Task: estimate the transition-state theory on rev-vdW-DF2//r2SCAN+rVV10 result for the reaction C2H3O2* → CH3* + CO2 at a full inhibitor layer of acetic acid (bound by AcOH → C2H3O2* + ½ H2; 7.4 per nm²) on clean W(110) (1.48 nm² cell) (remark: r2SCAN+rVV10 missed its lab check on layers' densities and losses; a higher saddle may lie on the way; faster ways of decomposing weren't searched; the loss may only thin the layer; with estimated vibrations).
Answer: log10(r<sub>net</sub> / s⁻¹) per site at 150 °C, competing reactions neglected -24.5, log10(r<sub>net</sub> / s⁻¹) per site at 250 °C, competing reactions neglected -17.3, log10(r<sub>net</sub> / s⁻¹) per site at 350 °C, competing reactions neglected -12.4 and log10(r<sub>net</sub> / s⁻¹) per site at 450 °C, competing reactions neglected -8.8

Q: What does r2SCAN + dilute-defect thermodynamics give for Cu<sub>2</sub>Al<sub>3</sub> (space group #164) (0.2 at.% excess Al) (remark: this method missed its lab check on diffusion in compounds; a lower path may exist)?
A: The c-axis effective activation energy for diffusion mediated by Cu vacancies at 300 °C, E<sub>f</sub> + E<sub>m</sub> is 2.22 eV, the total effective activation energy Q<sub>c</sub> for diffusion parallel to the c axis by the Al antisite/vacancy defect pair at 300 °C, sum of formation and migration terms is 3.01 eV, the total effective activation energy Q<sub>c</sub> for diffusion parallel to the c axis by the Cu antisite/vacancy defect pair at 300 °C, sum of formation and migration terms is 1.94 eV, the total effective activation energy along c for diffusion by vacancy pairs (divacancies) at 300 °C, formation plus migration is 1.48 eV and the effective diffusion activation energy, interstitial Cu, c direction, 300 °C, including formation and migration contributions is 2.45 eV.

Task: estimate the DFT-r2SCAN result for magnesium oxide (space group #225) (in shear on (111) along [-1-12], other stresses relaxed).
Answer: shear-induced dilatation at 1.4% shear strain 0.0 %, shear-induced dilatation at 3.5% shear strain 0.2 %, shear-induced dilatation at 7% shear strain 0.6 %, shear-induced dilatation at 10.5% shear strain 1.4 % and shear-induced dilatation at 14% shear strain 2.4 %

Q: What does binary-encounter-Bethe (BEB) theory on Hartree-Fock orbitals with an ωB97M-V threshold give for gaseous BMe(OH)2 (name: dihydroxy(methyl)borane) (remark: not checked against measurements)?
A: The Maxwellian electron-impact ionization rate coefficient at T<sub>e</sub> = 2 eV is 5.7e-17 m³/s, the Maxwellian electron-impact ionization rate coefficient at T<sub>e</sub> = 3 eV is 7e-16 m³/s, the Maxwellian electron-impact ionization rate coefficient at T<sub>e</sub> = 5 eV is 6.3e-15 m³/s and the Maxwellian electron-impact ionization rate coefficient at T<sub>e</sub> = 10 eV is 4.2e-14 m³/s.

Task: estimate the transition-state theory on optB88-vdW//r2SCAN+rVV10 result for the reaction HfCp(NMe2)3 → Hf(C5H5)(NMe2)2* + NMe2* (HfCp(NMe2)3 = (cyclopentadienyl)tris(dimethylamido)hafnium) at a full inhibitor layer of 3-hexyne (bound by hexyne → C6H9* + ½ H2; 3.2 per nm²), less one molecule per cell, on bare Ru(0001) (1.57 nm² cell, gas at 10 Pa) (remark: not checked against measurements; with estimated vibrations).
Answer: lg(k/s⁻¹) for the reaction starting from the adsorbed state, 250 °C -16.9

Task: estimate the ωB97X-D3(BJ) result for gaseous SnF2(OH)2⁻ (doublet, anion of: difluorodihydroxotin).
Answer: q<sub>Hirshfeld</sub>(Sn) 0.43 e, Hirshfeld atomic charge of each F -0.40 e, partial charge per OH ligand by Hirshfeld partitioning -0.31 e, Sn Hirshfeld spin population 0.63, Hirshfeld N<sub>α</sub> − N<sub>β</sub> for each F atom 0.12 and Hirshfeld spin population per hydroxo ligand 0.07

Q: What does PBE0-D3(BJ)//ωB97X-D3(BJ) give for gaseous MoI5 (name: molybdenum pentaiodide) (remark: not checked against measurements; a ground state's spin is unsure)?
A: The adiabatic IP (cation undergoes rearrangement) is 7.96 eV.

Task: estimate the HISS result for an O vacancy with added N near the interface of amorphous Al2O3 on amorphous InGaZnO4 (6.4 Å into the amorphous InGaZnO4 from interface 1) (remark: one site in one model; not checked against measurements).
Answer: detachment energy of nitrogen as a free atom, with the charge state staying at 0 3.17 eV and binding energy with respect to atomic N (positive = exothermic binding) at E<sub>F</sub> = E<sub>C</sub> of amorphous InGaZnO<sub>4</sub> 4.59 eV

Task: estimate the ωB97M-V//ωB97X-D3(BJ) result for cleavage of free BiF<sub>2</sub>⁺ into BiF and F with the charge retained on the F fragment (remark: not checked against measurements).
Answer: reaction energy for dissociation at 0 K 12.50 eV

Task: estimate the r2SCAN ΔSCF on r2SCAN+rVV10 geometries result for a C atom (bonded to H, 2 C and Co; one of 5 alike) of intact adsorbed CoCp(CO)2 on bare Mo(110) (coverage 0.89 per nm²) (remark: not checked against measurements).
Answer: core-level C 1s binding-energy shift (relative to C bonded to H, 2 C and Co in gaseous CoCp(CO)2, after adding the adsorbate-free surface's work function) -1.63 eV, initial-state part of the C 1s shift (relative to C bonded to H, 2 C and Co in gaseous CoCp(CO)2, after adding the adsorbate-free surface's work function) 0.80 eV and final-state (screening) part of the C 1s shift (relative to C bonded to H, 2 C and Co in gaseous CoCp(CO)2, after adding the adsorbate-free surface's work function) -2.43 eV

Task: estimate the r2SCAN ΔSCF on r2SCAN+rVV10 geometries result for a C atom (bonded to H and 2 C, and to Ir of the surface; C-C 1.49 to 1.54 Å, C-surface Ir 2.10 Å) of intact adsorbed pyrrole on O-covered Ir(111) (0.25 ML, fcc sites, 2×2) (coverage 0.98 per nm²) (remark: its lab check passed, but had no case like this; a bond of the surface opens).
Answer: C 1s core-electron binding energy (CEBE) from E<sub>F</sub> on a scale anchored to one measured line 283.61 eV

Q: What does LAK on r2SCAN geometries give for an In atom (with a share of the trapped electrons; neighbours O at 2.07, 2.15, 2.25 and 2.50 Å; nearest metal In at 2.86 Å; 2.55 Å from the defect) at interstitial H (charge -1; as a hydroxyl; nearest metals Zn at 2.5 Å, Zn at 2.5 Å, In at 2.6 Å, Ga at 2.7 Å and Ga at 2.9 Å) in low-density a-InGaZnO<sub>4</sub> (ρ = 5.53 g/cm³) (remark: such values missed their lab check, which had only other elements; a learned potential made the glass; metals trap two of the electrons, and in HSE06 such forms are almost never as stable as charge +1)?
A: The indium-115 quadrupolar coupling C_Q is -354 MHz and the EFG asymmetry parameter η is 0.62.

Q: What does ωB97M-V with measured sublimation enthalpies and rev-vdW-DF2's formation energy of the solid give for the reaction NiCp(NO)(g) + 3 SiH2I2(g) → NiSi2(s) + SiI2(g) + 2 C2H2(g) + CO(g) + NH3(g) + 4 HI(g) (remark: this method missed its lab check)?
A: The reaction enthalpy at 298 K is 2.96 eV.

Q: What does TASK give for the •C≡Si3 defect near the interface of SiO<sub>2</sub> on polar-face 4H-SiC in model 2 (0.9 Å into the 4H-SiC from interface 2, the C face, (000-1), of 4H-SiC against SiO2) (remark: one site in one model; the same calculation in HSE06 failed its lab check)?
A: The Fermi level above the 4H-SiC VBM at which charge states 0 and -1 have equal formation energy is 1.31 eV.

Q: What does RPBE on r2SCAN+rVV10 geometries give for a tetragonal PbTiO<sub>3</sub>(001) thin film (space group P4mm) with vanadium (001) top and bottom electrodes shorted together (16 cation planes thick, ending in TiO2 below and PbO above, bcc V strained to fit the film, abrupt single-domain model) (remark: not checked against measurements; the electrode is strained by up to 7.9%; carriers spilled into the film in r2SCAN+rVV10, so barriers and fields reflect a pinned band edge, not the interface; sensitive to the k-mesh; such voltages were far off in lab checks, mostly with the wrong sign)?
A: The V<sub>bi</sub> at D = 0 (top electron barrier minus bottom) is 0.20 V.

Task: estimate the harmonic transition-state theory on r2SCAN+rVV10//rev-vdW-DF2 result for CH<sub>3</sub>CH<sub>2</sub>CH<sub>2</sub>CH<sub>3</sub>* → CH<sub>3</sub>CH<sub>2</sub>CH<sub>2</sub>CH<sub>2</sub>* + H* on Ru/Si-terminated RuSi(110) with the CsCl structure (remark: the same calculation in rev-vdW-DF2 missed its lab check on barriers).
Answer: log10 of the forward rate constant in s⁻¹ at 200 °C 1.6, log10 of the forward rate constant in s⁻¹ at 300 °C 3.4, log10 of the forward rate constant in s⁻¹ at 400 °C 4.7, log10 of the backward rate constant in site⁻¹ s⁻¹ at 300 °C and unit coverages 8.0 and log10 of the fraction of gas-phase collisions with the surface that lead to reaction at 300 °C -7.8

Task: estimate the RPBE//r2SCAN+rVV10 result for the reaction Ge2H6(g) + H* → GeH3* + GeH4(g) (exchange with a surface group; the molecule's Ge atom gives one of its own H atoms to the leaving group, and takes the surface's) at a surface Si atom on strained Si(001)-2x1:H (+3.0% in-plane, negative for compression) (2.51 nm² cell) (remark: not checked against measurements).
Answer: adsorption energy of the reactant before it reacts (negative values mean binding) 0.35 eV, energy change on going from the separated reactants to the separated products 0.02 eV, reaction energy to the adsorbed product state, referenced to the separated reactants, before desorption 0.17 eV and desorption energy E<sub>des</sub> (gaseous product) -0.14 eV

Q: What does DFT-PBEsol give for polar Pca2₁ HfO<sub>2</sub> with cation-site fractions of 6.25% Ca and 6.25% Mo (stress-free, one quasi-random Hf28Ca2Mo2O64 cell, single domain, axis 1 the long one and 3 along the polarization as counted from fluorite) (remark: not checked against measurements)?
A: The e33 piezoelectric coefficient is -1.49 C/m², the e31 piezoelectric coefficient is -2.11 C/m², the e32 piezoelectric coefficient is -1.60 C/m², the e15 piezoelectric coefficient is -0.28 C/m² and the e24 piezoelectric coefficient is 0.74 C/m².

Q: What does LC-ωPBE-D3(BJ)/SMD//B3LYP-D4 give for the aqueous cleavage of the Ge-H bond of GeH2(SiH3)-H (a cluster model of SiGe) by OH⁻ (3 further explicit waters, etchant at 1 mol/L, an alternative to the lowest path found, direct path with no adduct) (remark: this method missed its lab check; ωB97M-V's barriers for Ge and SiGe are far above those from measured etch rates)?
A: The overall free-energy barrier ΔG‡ (25 °C, largest climb from the reactants or any earlier minimum) is 138.9 kJ mol⁻¹.

Q: What does r2SCAN + Boltzmann transport with a constant mean free path give for Rh<sub>7</sub>B<sub>3</sub> (space group #186) (r2SCAN structure) (remark: this method missed its lab check; the bands' parts of the mean Hall coefficient nearly cancel, so unequal scattering could change even its sign)?
A: The ordinary Hall effect (OHE) coefficient in a weak a-axis magnetic field at 295 K (negative for electrons) is -0.032 ×10⁻¹⁰ m³/C, the low-field ordinary R<sub>H</sub> (295 K, H ∥ c) is 2.79 ×10⁻¹⁰ m³/C and the direction-averaged initial slope dρ_H/dB of the ordinary Hall resistivity at 295 K (negative if electron-like) is 0.909 ×10⁻¹⁰ m³/C.

Q: What does DFT-r2SCAN give for interstitial F in TaC (space group Fm-3m) (F takes a site of C and pushes that atom out, under 1 bar of F2, if no compound forms) (remark: not checked against measurements)?
A: The common logarithm of the equilibrium F-to-host atom ratio in solid solution at 100 °C is -38.1, the common logarithm of the equilibrium F-to-host atom ratio in solid solution at 400 °C is -22.5 and the common logarithm of the equilibrium F-to-host atom ratio in solid solution at 800 °C is -15.2.

Q: What does PBEsol ΔSCF on r2SCAN+rVV10 geometries give for a Cl atom (bonded to Cl, and to Hf of the surface) of intact adsorbed Cl2 on hydroxylated monoclinic HfO2(-111), with 2.3 terminal OH and 2.3 bridging OH per nm² (coverage 0.76 per nm²) (remark: not checked against measurements; less sure, as electrons probably drifted into a level that the hole pulls down)?
A: The Cl 2p3/2 binding energy shift relative to Cl bonded to Cl in gas-phase Cl<sub>2</sub> is -2.46 eV.

Task: estimate the optB88-vdW//rev-vdW-DF2 result for the elementary step Si<sub>3</sub>H<sub>8</sub>* → SiH<sub>3</sub>SiHSiH<sub>3</sub>* + H* on the Si-terminated (210) surface of TiSi (cell with b < c < a) (remark: the same calculation in rev-vdW-DF2 missed its lab check; it probably has a faster way to split).
Answer: transition-state energy referenced to the vapour-phase reactant -1.56 eV

Q: What does RPBE//rev-vdW-DF2 give for CH dissociation (CH* → C* + H*) on Rh(111) with atomic iodine preadsorbed at 6.0 nm⁻² (1.01 nm² cell) (remark: not checked against measurements)?
A: The ΔE<sub>rxn</sub> (species adsorbed separately) is 0.77 eV.

Q: What does ωB97M-V without VV10//ωB97X-D3(BJ) give for gaseous WH4 (name: tungsten tetrahydride) (remark: not checked against measurements)?
A: The electronic contribution to the mean static polarizability is 7.20 Å3.

Task: estimate the RPBE + Boltzmann transport result for phi-AgIn2 (space group I4/mcm) (remark: the same calculation in r2SCAN missed its lab check).
Answer: a-axis phonon-limited resistivity at 373 K 19.2 micro-ohm cm, phonon-limited electrical resistivity along c at 373 K 23.0 micro-ohm cm and directionally averaged electron-phonon resistivity at 373 K 20.3 micro-ohm cm

Q: What does DFT-r2SCAN give for Al/F co-substituted polar orthorhombic Hf<sub>0.5</sub>Zr<sub>0.5</sub>O<sub>2</sub>, Al at 12.5% of the cation sublattice and F at 6.25% of the anion sublattice (stress-free, one quasi-random Hf14Zr14Al4O60F4 cell) (remark: not checked against measurements; a more distorted form of the stress-free polar phase is lower)?
A: The lattice constant a is 5.295 angstrom, the b-axis length is 4.999 angstrom and the lattice constant c is 5.070 angstrom.

Q: What does r2SCAN+rVV10 give for di-sec-butylamine adsorbed on hydroxylated α-Al2O3(0001), with 15.3 bridging OH per nm² (coverage 0.73 per nm², intact) (remark: not checked against measurements)?
A: The adsorption energy E<sub>ads</sub> (negative = exothermic) is -0.93 eV.

Q: What does scalar-relativistic PBE0 give for an isolated neutral Rb–Au atom pair (lowest electronic state found, relative to the separate atoms) (remark: not checked against measurements)?
A: The pair interaction energy at an interatomic distance of 0.35 Å is 9935.0 eV, the pair interaction energy at an interatomic distance of 0.4 Å is 6852.8 eV, the pair interaction energy at an interatomic distance of 0.45 Å is 4824.1 eV, the pair interaction energy at an interatomic distance of 0.5 Å is 3425.7 eV, the pair interaction energy at an interatomic distance of 0.6 Å is 1837.2 eV and the pair interaction energy at an interatomic distance of 0.7 Å is 1068.2 eV.

Task: estimate the vdW-DF2 result for B<sub>2</sub>H<sub>6</sub> adsorbed on TiN(111) with a full monolayer of O at the next N lattice sites and 1/3 ML H bonded to the O (coverage 1.08 per nm², intact) (remark: not checked against measurements; an idealized termination).
Answer: adsorption energy E<sub>ads</sub> (negative = exothermic) -0.34 eV

Task: estimate the r2SCAN+rVV10 on rescaled PBEsol geometries result for the (2 2 -1)-oriented surface of nickel monoaluminide (space group #221) (unreconstructed, vicinal to (110), lowest-energy edge termination in PBEsol at midway chemical potentials, whose least coordinated atom is Al with 7 neighbours, with 0.5 more Al atoms per period than the crystal and its terraces would have) (remark: not checked against measurements).
Answer: work function 4.52 eV

Q: What does PBE0-D3(BJ)//ωB97X-D3(BJ) give for the gas-phase dissociative electron attachment e⁻ + PMe3 → PMe2 + CH3⁻ (remark: not checked against measurements)?
A: The E<sub>th</sub> (thermochemical, 0 K) is 3.09 eV.